When Sn7MgBa2 (space group P-4m2) is calculated with r2SCAN meta-GGA, the Bader partial charge averaged over Ba sites is 1.31 e, the Bader partial charge averaged over Mg sites is 1.38 e and the Bader partial charge averaged over Sn sites is -0.57 e.